Calculated properties

| Crystal | Space group | Case | Theory | Result |
|---|---|---|---|---|
| Pb2Cd6S7Se | P3m1 | - | hybrid DFT (HSE06) | strong-absorption onset (α = 10 μm⁻¹) 2.774 eV; R at 589 nm 20.17 %; real refractive index (589 nm) 2.628; Im(ñ) at 589 nm 0.073; real refractive index (193 nm) 2.108; Im(ñ) at 193 nm 1.666 |
| rhombohedral CdHg2Zn2Te5 | R3m | - | DFT (PBEsol) | arithmetic mean of the Voigt and Reuss shear moduli 16.54 GPa; modulus of elasticity (Hill average) 44.09 GPa; elastic modulus C11 65.59 GPa; elastic modulus C12 33.88 GPa; elastic modulus C13 29.04 GPa; elastic modulus C33 81.59 GPa |
| tetragonal LiZn2AlSe4 | I-4 | keeping the LiCd2AlSe4 lattice | DFT (r2SCAN) | harmonic mean of the directional hole effective masses 0.506 m_0; arithmetic mean of the Voigt and Reuss shear moduli 23.12 GPa; modulus of elasticity (Hill average) 55.37 GPa; elastic modulus C11 52.24 GPa; elastic modulus C12 19.47 GPa |
| hexagonal CeZnIn | P63/mmc | - | LDA (VWN) | computed electronic band gap 0.0 eV |